Calculated properties

crystal & space group & functional & result \\
\hline
monoclinic Sn$_4$SbTeSe$_2$ & P2/m & r2SCAN+rVV10 & Sn 5s PDOS per atom integrated over occupied states 1.8; normalized first moment of the occupied Sn 5s projected density of states about E$_F$ -6.24 eV; Sn 5p PDOS per atom integrated over occupied states 2.0; Sb 5s PDOS per atom integrated over occupied states 1.6; normalized first moment of the occupied Sb 5s projected density of states about E$_F$ -9.12 eV; Sb 5p PDOS per atom integrated over occupied states 3.5 \\
trigonal Ti$_4$CSb$_2$P & P$\bar{3}$m1 & r²SCAN & Sb 5p PDOS per atom integrated over occupied states 3.6; normalized first moment of the occupied Sb 5p projected density of states about E$_F$ -3.36 eV; P 3p PDOS per atom integrated over occupied states 3.8; normalized first moment of the occupied P 3p projected density of states about E$_F$ -4.27 eV \\
orthorhombic Y$_2$Mg$_7$ & Cmcm & r²SCAN & Y 4d PDOS per atom integrated over occupied states 2.6; normalized first moment of the occupied Y 4d projected density of states about E$_F$ -1.22 eV \\
orthorhombic SnSb$_3$ & Pmm2 & r2SCAN+rVV10 & Sb 5p PDOS per atom integrated over occupied states 3.2; normalized first moment of the occupied Sb 5p projected density of states about E$_F$ -3.15 eV \\
triclinic Na$_2$Cu$_2$Si$_4$O$_{11}$ & P$\bar{1}$ & r2SCAN+U & Cu 3d PDOS per atom integrated over occupied states 9.2; VBM-referenced center of mass of the occupied Cu 3d partial DOS -3.00 eV; Si 3p PDOS per atom integrated over occupied states 0.9; VBM-referenced center of mass of the occupied Si 3p partial DOS -4.88 eV; O 2p PDOS per atom integrated over occupied states 5.2; VBM-referenced center of mass of the occupied O 2p partial DOS -3.07 eV \\
orthorhombic Cr$_2$FeC & Pnma & r²SCAN & Cr 3d PDOS per atom integrated over occupied states 5.0; normalized first moment of the occupied Cr 3d projected density of states about E$_F$ -2.45 eV; Fe 3d PDOS per atom integrated over occupied states 6.7; normalized first moment of the occupied Fe 3d projected density of states about E$_F$ -2.49 eV; C 2p PDOS per atom integrated over occupied states 3.5; normalized first moment of the occupied C 2p projected density of states about E$_F$ -5.10 eV \\
Ge3SeS2 & P21/m & r2SCAN+rVV10 & Ge 4s PDOS per atom integrated over occupied states 1.8; VBM-referenced center of mass of the occupied Ge 4s partial DOS -7.24 eV; Ge 4p PDOS per atom integrated over occupied states 2.0; Se 4p PDOS per atom integrated over occupied states 4.3; VBM-referenced center of mass of the occupied Se 4p partial DOS -3.48 eV; S 3p PDOS per atom integrated over occupied states 4.5 \\
cubic Rb$_3$FeF$_6$ & Fm$\bar{3}$m & r2SCAN+U & Rb 4p PDOS per atom integrated over occupied states 6.0; VBM-referenced center of mass of the occupied Rb 4p partial DOS -8.18 eV; Fe 3d PDOS per atom integrated over occupied states 5.5; VBM-referenced center of mass of the occupied Fe 3d partial DOS -4.87 eV; F 2p PDOS per atom integrated over occupied states 5.8; VBM-referenced center of mass of the occupied F 2p partial DOS -1.93 eV \\
Y2Pd8As & P4/mmm & r²SCAN & As 4p PDOS per atom integrated over occupied states 3.4; normalized first moment of the occupied As 4p projected density of states about E$_F$ -4.99 eV \\
orthorhombic Y$_3$Ni$_2$Ga$_7$ & Cmmm & r²SCAN & Ga 4p PDOS per atom integrated over occupied states 2.2; normalized first moment of the occupied Ga 4p projected density of states about E$_F$ -2.89 eV \\
orthorhombic CH$_4$O$_2$N$_2$ & P2$_1$2$_1$2$_1$ & r2SCAN+rVV10 & C 2p PDOS per atom integrated over occupied states 1.5; VBM-referenced center of mass of the occupied C 2p partial DOS -5.42 eV; H 1s PDOS per atom integrated over occupied states 0.5; VBM-referenced center of mass of the occupied H 1s partial DOS -7.27 eV; O 2p PDOS per atom integrated over occupied states 4.8; VBM-referenced center of mass of the occupied O 2p partial DOS -2.50 eV \\
orthorhombic La$_3$PtSb & Pnma & r2SCAN+rVV10 & Sb 5s PDOS per atom integrated over occupied states 1.5; normalized first moment of the occupied Sb 5s projected density of states about E$_F$ -9.28 eV; Sb 5p PDOS per atom integrated over occupied states 3.7; normalized first moment of the occupied Sb 5p projected density of states about E$_F$ -2.49 eV \\
tetragonal La$_8$Rh$_5$Au & I$\bar{4}$ & r²SCAN & La 5d PDOS per atom integrated over occupied states 2.1; normalized first moment of the occupied La 5d projected density of states about E$_F$ -2.09 eV; La 4f PDOS per atom integrated over occupied states 0.2; normalized first moment of the occupied La 4f projected density of states about E$_F$ -2.01 eV; Rh 4d PDOS per atom integrated over occupied states 8.4; normalized first moment of the occupied Rh 4d projected density of states about E$_F$ -2.45 eV \\
LaIr2SnP & P4/nmm & r²SCAN & Sn 5s PDOS per atom integrated over occupied states 1.3; normalized first moment of the occupied Sn 5s projected density of states about E$_F$ -8.11 eV; Sn 5p PDOS per atom integrated over occupied states 2.7; normalized first moment of the occupied Sn 5p projected density of states about E$_F$ -3.43 eV; P 3p PDOS per atom integrated over occupied states 3.5; normalized first moment of the occupied P 3p projected density of states about E$_F$ -4.48 eV \\
GdBiV2O8 & I-4m2 & r²SCAN & Gd 5d PDOS per atom integrated over occupied states 1.1; VBM-referenced center of mass of the occupied Gd 5d partial DOS -2.86 eV; Gd 4f PDOS per atom integrated over occupied states 7.1; VBM-referenced center of mass of the occupied Gd 4f partial DOS -2.42 eV; Bi 6s PDOS per atom integrated over occupied states 1.8; VBM-referenced center of mass of the occupied Bi 6s partial DOS -7.41 eV \\
FeNi2CuN & P4/mmm & r²SCAN & Fe 3d PDOS per atom integrated over occupied states 6.5; normalized first moment of the occupied Fe 3d projected density of states about E$_F$ -3.12 eV; Ni 3d PDOS per atom integrated over occupied states 8.8; normalized first moment of the occupied Ni 3d projected density of states about E$_F$ -1.90 eV; Cu 3d PDOS per atom integrated over occupied states 9.8; normalized first moment of the occupied Cu 3d projected density of states about E$_F$ -2.66 eV \\